Computed values

Within DFT-LDA, Al incorporated on the Ga sublattice (Al_{Ga}) (site 2 of 2) in In₄Ga₃Sb₇ (No. 119) (1 in 6) (remark: doubtful: it includes the strain energy of another functional's geometry) is found to have a substitution energy E_sub of -0.08 eV. Within OFR2, a neutral Mn vacancy (4-fold site) in Mn4SnO8 (C2/m) (26-atom cell) (remark: not the ground state) is found to have a net μ_spin per cell of 25 μ_B and a largest local spin magnetic moment μ_spin of 3.906 μ_B. Within TM, the (110) facet of NaLi₂AsO₄ (No. 31) (8.4 Å film) is found to have an ionization potential of 5.45 eV. The (001) surface of Mg2NF (I41/amd) (7.5 Å film) was studied in HSE06 hybrid DFT, where its calculated band gap Eg equals 2.84 eV.